Calculated properties

| crystal | space group | functional | remark | energy of mixing from Al2Se3 and Al2S3 in the Cc structure [meV/atom] |
|---|---|---|---|---|
| Al₄Se₅S | P1 | LDA | doubtful: it includes the strain energy of another functional's geometry | 4.779 |